First-principles data

crystal, space group, expt., theory, result
chalcopyrite copper indium telluride, -, "density 6.1 g/cm³ (chalcopyrite), cohesive energy 2.78 eV per atom (heat of atomization)", r2SCAN+rVV10, density 6.04 g/cm³; cohesive energy 3.28 eV/atom
Ir3Sn4, Pnma, -, DFT-PBEsol, density 12.90 g/cm³; energy above competing phases 114 meV/atom; states at Fermi level 0.18 per eV per atom
Nb3Ge2, P4/mbm, -, DFT-r2SCAN, density 8.42 g/cm³; energy above competing phases 42 meV/atom; cohesive energy 5.90 eV/atom; states at Fermi level 0.61 per eV per atom
rock-salt ScBi, Fm-3m, -, r2SCAN+rVV10, density 7.88 g/cm³; cohesive energy 4.24 eV/atom; states at Fermi level 0.155 per eV per atom